First-principles data

crystal & space group & functional & modulus of rigidity [GPa] & tensile modulus [GPa] \\
\hline
Sr$_{3}$Nb$_{4}$O$_{12}$ & Im$\bar{3}$ & r2SCAN & 106 & 266 \\